| Compound | Space group | System | Functional | Heat of solution of As on N's site [eV] | Heat of solution of As on N's site at saturation [eV] | Change of volume by one atom of As on N's site [Å³] |
|---|---|---|---|---|---|---|
| HfTaN2 | Pbcm | dilute As solute | r2SCAN | 3.42 | 4.31 | 15.1 |